crystal; space group; case; functional; result
Bi3Sc4Se; P-6m2; -; r2SCAN+rVV10; "modulus of elasticity in shear 41 GPa; Young modulus 102 GPa"
perovskite TiGdO3; -; -; r2SCAN+rVV10; "modulus of elasticity in shear 82 GPa; Young modulus 217 GPa"
Sn(SO4)2 (tin(IV) sulfate); C2/c; -; r2SCAN+rVV10; "modulus of elasticity in shear 13 GPa; Young modulus 31 GPa"
SnCd2GeN4; Pmn2_1; -; r²SCAN; "modulus of elasticity in shear 59 GPa; Young modulus 156 GPa"
Co3FeDy2; R-3m; -; r²SCAN; "modulus of elasticity in shear 36 GPa; Young modulus 98 GPa"
Mo3MgS4; P-1; -; r²SCAN; "modulus of elasticity in shear 50 GPa; Young modulus 127 GPa"
Ca2GeS4; Pnma; -; r²SCAN; "modulus of elasticity in shear 20 GPa; Young modulus 52 GPa"
PdSn; Pnma; -; r²SCAN; modulus of elasticity in shear 40 GPa
Ga3NiHf2; Cm; -; r²SCAN; "modulus of elasticity in shear 76 GPa; Young modulus 194 GPa"
WTa2; I4/mmm; no spin; r²SCAN; "modulus of elasticity in shear 63 GPa; Young modulus 174 GPa"
Pd2Y3Si3; Cmcm; -; r²SCAN; "modulus of elasticity in shear 62 GPa; Young modulus 155 GPa"
UCaLiF8; I-4; -; r2SCAN+U; "modulus of elasticity in shear 11 GPa; Young modulus 31 GPa"
Na2Sr6Ir; Fm-3m; -; r2SCAN+rVV10; "modulus of elasticity in shear 7 GPa; Young modulus 18 GPa"
Y2NpS3; I4/mmm; -; r²SCAN; "modulus of elasticity in shear 51 GPa; Young modulus 129 GPa"
TaLiO2; P6_3/mmc; -; r²SCAN; "modulus of elasticity in shear 118 GPa; Young modulus 290 GPa"
BiCoZr; F-43m; -; r²SCAN; "modulus of elasticity in shear 70 GPa; Young modulus 178 GPa"
CuV2O6 (copper metavanadate); P-1; -; r²SCAN; "modulus of elasticity in shear 30 GPa; Young modulus 73 GPa"
ZnNi2Si2; P-3m1; -; r²SCAN; "modulus of elasticity in shear 78 GPa; Young modulus 202 GPa"
chalcopyrite cadmium silicon phosphide; -; -; r2SCAN+rVV10; "modulus of elasticity in shear 42 GPa; Young modulus 109 GPa"
InAu6Cu5; P2/m; -; r²SCAN; "modulus of elasticity in shear 20 GPa; Young modulus 57 GPa"
Ga2ZnGeN4; I-42m; -; r2SCAN+rVV10; "modulus of elasticity in shear 107 GPa; Young modulus 273 GPa"
MgHg2ZnSe4; I-4; -; r2SCAN+rVV10; "modulus of elasticity in shear 17 GPa; Young modulus 46 GPa"
Al2Ti7O15; C2/m; -; r²SCAN; "modulus of elasticity in shear 95 GPa; Young modulus 249 GPa"
RbYTe2O6; Pnma; -; r²SCAN; "modulus of elasticity in shear 21 GPa; Young modulus 50 GPa"